First-principles data

- hexagonal PtAuAg2 in P-6m2, #187: r²SCAN+SOC (remark: doubtful: it includes the strain energy of another functional's geometry) ΔE_f -0.05 eV atom⁻¹
- CaSc2Ru in P4/mmm: PET-OMat-S (machine-learned potential) ΔE_f -0.26 eV atom⁻¹
- rhombohedral PbSi6C7 in R3m, #160: r2SCAN ΔE_f 0.04 eV atom⁻¹
- rhombohedral Bi2ScAlO6 in R-3, #148: LDA (remark: doubtful: it includes the strain energy of another functional's geometry) ΔE_f -2.41 eV atom⁻¹
- In3BAsSb3 in R3m: r²SCAN+SOC ΔE_f 0.06 eV atom⁻¹
- triclinic BiS2 in P-1, #2: SCAN+rVV10 ΔE_f -0.27 eV atom⁻¹
- tetragonal ScTi3Ag4 in I4mm, #107: MACE-MPA-0 (machine-learned potential) ΔE_f -0.06 eV atom⁻¹
- HfSn5Se12 in C2: SG4 (remark: doubtful: it relaxed to a cell whose proportions differ from the given one's by over 8%) ΔE_f -0.40 eV atom⁻¹